compound  symmetry  case  functional  remark  result
gas-phase dissociation Si(iPr)Cl3 → SiCl3 + iPr  -  -  ωB97M-V//ωB97X-D3(BJ)  not checked against measurements  bond dissociation energy at 0 K 3.79 eV
antipolar Pbca phase of Hf0.5Zr0.5O2 with La substituted on 6.25% of the cation sites and 1.56% of the O sites vacant for charge compensation  -  clamped to the polar phase's (111) plane at +3% biaxial strain, in its own lowest orientation, one quasi-random Hf15Zr15La2O63 cell  r²SCAN+rVV10  not checked against measurements  shortest edge of the pseudocubic cell 5.136 Å; middle edge of the pseudocubic cell 5.148 Å; longest edge of the pseudocubic cell 5.322 Å
isolated neutral Na–Al diatomic system  -  lowest electronic state found, spin-unrestricted  scalar-relativistic r²SCAN  -  expectation value of S² (1.4 Å apart) 2.04; expectation value of S² (1.5 Å apart) 2.04; expectation value of S² (1.6 Å apart) 2.04; expectation value of S² (1.8 Å apart) 2.03; expectation value of S² (2 Å apart) 2.01; expectation value of S² (2.2 Å apart) 2.01
tetragonal (P4mm) PbZr0.5Ti0.5O3(001) sandwiched between short-circuited Cu(001) electrodes  -  17 cation planes thick, ending in PbO, ordered alloy, fcc Cu strained to fit the film, single domain, at the interface that the polarization points toward  r²SCAN+rVV10  not checked against measurements; an interface reacted  distance from the film's outermost cations to the electrode's first plane 2.44 Å; buckling of the electrode's first plane 0.14 Å; Bader charge of the nearer half of the electrode -0.97 e/nm²; mean Bader charge of the film's outermost O -1.20 e; greatest height of the film's O beyond its outermost cations -0.49 Å
gas-phase dissociative ionization e⁻ + AsH(vinyl) → AsH⁺ + C2H3 + 2 e⁻  -  -  B2GP-PLYP-D3(BJ)//ωB97X-D3(BJ)  not checked against measurements  thermochemical threshold energy at 0 K 12.47 eV
gas-phase reaction SnMe(NH2)3 → SnMe(NH2)2 + NH2  -  -  PBE0-D3(BJ)  not checked against measurements  bond dissociation enthalpy at 298 K 297.1 kJ/mol; reaction entropy at 298 K and 1 bar 168 J/(mol K)
gas-phase dissociative electron attachment e⁻ + Ni(dmamp) → Ni + dmamp⁻  -  dmamp: 1-dimethylamino-2-methyl-2-propoxo  ωB97M-V//ωB97X-D3(BJ)  not checked against measurements; the double hybrid and the other functionals disagree  thermochemical threshold energy at 0 K 1.81 eV
SiO2/Si(001) (model 2)  -  Si atom (bonded to 1 O at 1.65 Å and 3 Si at 2.32 to 2.39 Å; 1.7 Å from the defect's centre; 1.2 Å into the Si from the interface) at an O vacancy with added H (charge 0; spin moment 1 μB; 1.1 Å into the Si from the interface) in a stack  PBEsol ΔSCF on HSE06 geometries  atoms' shifts narrowly missed their lab check; one small model of the interface; the passivant doesn't stay bonded at the defect; the frozen core made Si's shifts 12% too large in test molecules  initial-state part of the Si 2p shift (relative to the mean line inside the Si without the defect) 0.46 eV; final-state (screening) part of the Si 2p shift (relative to the mean line inside the Si without the defect) 0.34 eV
gas-phase dissociation Al(NMe3) → Al + NMe3  -  -  B2GP-PLYP-D3(BJ)//ωB97X-D3(BJ)  not checked against measurements  bond dissociation energy at 0 K 0.65 eV
gas-phase dissociative ionization e⁻ + AsMe2(NHMe) → AsMe(NHMe)⁺ + CH3 + 2 e⁻  -  -  PBE0-D3(BJ)//ωB97X-D3(BJ)  not checked against measurements  thermochemical threshold energy at 0 K 9.12 eV
a-Al2O3 (7.2 OH/nm²)  -  reaction OH* + HCOOH → O2CH* + H2O, 1.11 nm² cell  rev-vdW-DF2//r²SCAN+rVV10  r2SCAN+rVV10 missed its lab check on barriers; includes a surface proton's move; one patch of a glass that a learned potential made; the slab has a lower form  activation barrier (from the adsorbed state) 0.16 eV
non-crystalline In–Ga–Zn oxide with [In]:[Ga]:[Zn] = 1:3:6  -  Ga atom (neighbours O at 1.79, 1.86 and 1.86 Å; nearest metal Zn at 2.55 Å; 1.63 Å from the defect) with the most spin in its sphere at an O vacancy (charge +1; the missing O was bonded to 1 Ga and 2 Zn; nearest metals Ga at 1.6 Å, Zn at 1.7 Å, Zn at 2.6 Å, Ga at 3.0 Å and Zn at 3.7 Å)  HSE06 on r²SCAN geometries  not checked against measurements; a learned potential made the glass; this method's Ga and In couplings were 30 to 70% too small in two measured radicals; the isotropic part lacks core polarization; this form is never the stable one in HSE06  isotropic ⁶⁹Ga hyperfine coupling 1026 MHz; principal ⁶⁹Ga hyperfine value (smallest in size) 952 MHz; principal ⁶⁹Ga hyperfine value (middle in size) 955 MHz; principal ⁶⁹Ga hyperfine value (largest in size) 1172 MHz
tetragonal Mo2N (dimolybdenum nitride)  I41/amd  Si replacing Mo  optB86b-vdW on r²SCAN geometries  not checked against measurements; the host's order may not be its lowest; the perfect host can distort, which makes this less sure; may not be converged with the cell's size  solution energy (against bulk Si and bulk Mo) 0.55 eV
isolated neutral Ag–Cd diatomic system  -  lowest electronic state found, head-on collision, by centre-of-mass energy  scalar-relativistic ωB97M-V  not checked against measurements  distance of closest approach (at 1 eV) 2.167 Å; distance of closest approach (at 3 eV) 1.996 Å; distance of closest approach (at 10 eV) 1.754 Å; distance of closest approach (at 30 eV) 1.509 Å; distance of closest approach (at 100 eV) 1.225 Å; distance of closest approach (at 300 eV) 0.961 Å
amorphous In-Ga-Zn oxide (In:Ga:Zn = 2:1:1)  -  Ga atom (bonded to 4 O; 3.52 Å from the defect) at an O vacancy (charge +2; the missing O was bonded to 2 In and 2 Zn; nearest metals Zn at 2.2 Å, Zn at 2.4 Å, In at 2.5 Å, In at 2.7 Å and Ga at 2.9 Å)  HSE06 on r²SCAN geometries  such values missed their lab check; a learned potential made the glass; includes a lasting rearrangement of the glass  quadrupole coupling C_Q of ⁷¹Ga 22.9 MHz
L12 TiPt3  -  r2SCAN structure  HSE06  -  product ρλ of resistivity and mean free path (constant mean free path) 50.2 ×10⁻¹⁶ Ω m²
intact O2 molecule in the interstitial space of amorphous In–Ga–Zn oxide (In/Ga/Zn = 1/3/2)  -  -  r2SCAN  a learned potential made the glass; not checked against measurements, and a related check on crystals missed  standard deviation over sites beside voids of the transition level (0/-2) 0.26 eV; standard deviation over sites beside voids of the transition level (0/-1) 0.34 eV; standard deviation over sites beside voids of the transition level (-1/-2) 0.28 eV
AlN (aluminum nitride)  P63mc  ordered alloy with Sb on 1 of 8 N sites, wurtzite structure, neutral Al8N7Sb cell of symmetry P3m1, in tension along [0001], other stresses relaxed  PBEsol  not checked against measurements; earlier instabilities weren't tested  ideal tensile strength (first peak of the true stress) 21.8 GPa; engineering tensile strain at the peak stress 10 %; change in the ideal tensile strength from the pure host's -47.1 %
single Zr atom on freestanding 1H-WS2 monolayer with one S vacancy in the top S layer  -  -  RPBE on r²SCAN+rVV10 geometries  the same calculation in r2SCAN+rVV10 missed its lab check  binding energy (at its deepest site, against the free atom, positive if bound) 5.54 eV; energy relative to the free atom (at the transition state for passing through) 1.63 eV; energy relative to an adatom on the pristine sheet (at its deepest site) -3.79 eV; energy relative to an adatom on the pristine sheet (at the transition state for passing through) 3.39 eV
amorphous In-Zn-O with In:Zn = 1:2  -  In atom (neighbours O at 2.08, 2.09, 2.17, 2.23 and 2.28 Å; nearest metal Zn at 3.08 Å; 2.8 Å from the defect) at interstitial H (charge 0; as H on metal; nearest metals Zn at 1.7 Å, Zn at 1.8 Å, In at 2.8 Å, Zn at 2.9 Å and Zn at 3.3 Å)  HSE06 on r²SCAN geometries  a learned potential made the glass; the structure isn't a minimum in HSE06; this method's Ga and In couplings were 30 to 70% too small in two measured radicals; the isotropic part lacks core polarization; this form is never the stable one in HSE06  isotropic ¹¹⁵In hyperfine coupling -40.8 MHz; principal ¹¹⁵In hyperfine value (smallest in size) -39.8 MHz; principal ¹¹⁵In hyperfine value (middle in size) -40.6 MHz; principal ¹¹⁵In hyperfine value (largest in size) -41.9 MHz
adsorbed CH3I on W(110)  -  -  detailed balance with unit sticking on rev-vdW-DF2  this method missed its lab check on binding energies  log10 of the desorption rate constant in s⁻¹ (200 °C) 2.7; log10 of the desorption rate constant in s⁻¹ (300 °C) 4.8; log10 of the desorption rate constant in s⁻¹ (400 °C) 6.3
monoclinic As2Se3  P21/c  interstitial Zn  G0W0 from r²SCAN + r²SCAN+rVV10 relaxation energies  a lower state may be missing; not converged with the cell's size; not checked against measurements  transition level above valence band (+2/0) 1.31 eV
gaseous WCl2⁻  -  quartet, anion of: tungsten dichloride  ωB97X-D3(BJ)  a ground state's spin is unsure  harmonic wavenumber (mode 1 of 4 in ascending order) 44 cm-1; harmonic wavenumber (mode 2 of 4 in ascending order) 72 cm-1; harmonic wavenumber (mode 3 of 4 in ascending order) 332 cm-1; harmonic wavenumber (mode 4 of 4 in ascending order) 337 cm-1
melt-quenched amorphous InGaZnO4 (quench rate 270 K/ps)  -  Ga atom (bonded to 4 O; 3.11 Å from the defect) at an O vacancy holding one H (charge +1; as H on metal; the missing O was bonded to 1 In and 2 Zn; nearest metals Zn at 1.8 Å, In at 2.2 Å, Zn at 2.3 Å, In at 2.8 Å and Ga at 3.1 Å)  r2SCAN  not checked against measurements; a learned potential made the glass; includes a lasting rearrangement of the glass; without the cell's charged background, about 0.2 eV higher per unit of positive charge; with the core hole its sign may differ  initial-state Ga 1s binding-energy shift (relative to its element's mean in the defect-free film) 0.01 eV; initial-state Ga 1s binding-energy shift (relative to the same atom without the defect) 0.51 eV
cubic C (carbon)  Fd-3m  substitutional N atom, charge 0, C3v symmetry, atom: the defect's N, with 3 C as neighbours  RPBE at r²SCAN's lattice  -  single-atom (Einstein) wavenumber (stiffest axis, with all other atoms held) 939 cm-1
H interstitial in amorphous In-Ga-Zn-O (In:Ga:Zn = 1:1:4)  -  156-atom sample no. 6  HSE06 (relaxed in HSE06) + transition-state theory with r²SCAN prefactors  a learned potential made the glass; the activation energy is too high, to judge by measurements  activation energy of the defect's diffusivity (charge +1, 100 to 400 °C) 1.21 eV; log10 of the diffusivity's Arrhenius prefactor in cm²/s (charge +1, 100 to 400 °C) -0.8
gaseous TaFCl  -  name: chlorofluorotantalum  binary-encounter-Bethe (BEB) theory on Hartree-Fock orbitals with an ωB97M-V threshold  not checked against measurements; Hartree-Fock's electronic state may differ from DFT's; a ground state's spin is unsure  peak total electron-impact ionization cross section 8.82 Å²; electron energy at the peak of the ionization cross section 74 eV
amorphous Ga-Zn oxide (Ga:Zn = 1:5)  -  O atom (neighbours Zn at 1.89 Å (which has 2 O), Zn at 1.97 Å (4 O), Zn at 2.00 Å (4 O), Zn at 2.12 Å (4 O); 3.31 Å from the defect) at an O vacancy (charge +1; the missing O was bonded to 4 Zn; nearest metals Zn at 1.7 Å, Zn at 1.9 Å, Zn at 2.1 Å, Zn at 2.5 Å and Zn at 3.4 Å)  LAK on r²SCAN geometries  not checked against measurements; a learned potential made the glass; this form is never the stable one in HSE06  isotropic ¹⁷O hyperfine coupling -38.8 MHz; principal ¹⁷O hyperfine value (smallest in size) -24.8 MHz; principal ¹⁷O hyperfine value (middle in size) -24.9 MHz; principal ¹⁷O hyperfine value (largest in size) -66.6 MHz
N vacancy near the interface of Si3N4 on the polar faces of Al0.25Ga0.75N  -  5.3 Å into the amorphous Si3N4 from interface 2, the N face, (000-1), of Al0.25Ga0.75N against Si3N4, at a site bonded to 3 Si  TASK  one site in one model; includes a wider rearrangement of the stack; not converged with the cell's size; the same calculation in HSE06 missed its lab check  transition level above valence band of Al0.25Ga0.75N (+3/+1) 1.64 eV
N adatom layer on HfN(100) terminated by both Hf and N atoms  -  1.03 nm² cell  harmonic free energies on r²SCAN+rVV10//rev-vdW-DF2  not checked against measurements; rough, and ignores reactions  equilibrium coverage (200 °C, under 10 Pa of N2) 0.0 per nm²; equilibrium coverage (300 °C, under 10 Pa of N2) 0.0 per nm²; equilibrium coverage (400 °C, under 10 Pa of N2) 0.0 per nm²
c-indium oxide  -  Sc replacing In, charge +1, spin 1/2, on the In site with 6 O at a mean 2.19 Å, about C1 symmetry, nucleus: O with 1 Sc at 2.19 Å and 3 In at 2.21 to 2.52 Å, with the most spin  PBEsol on HSE06 geometries  -  isotropic ¹⁷O hyperfine coupling a -16.9 MHz; axial ¹⁷O hyperfine coupling b (A∥ = a + 2b) -63.8 MHz; quadrupole coupling eQVzz/h of ¹⁷O -6.15 MHz; net spin on the atom (in its Voronoi cell) 0.433 electrons
rhodium in place of an copper atom in amorphous Cu50Zr50  -  mean over sites  RPBE on r²SCAN geometries  not checked against measurements; a learned potential made the glass  substitution energy (against bulk Rh and bulk Cu) -1.19 eV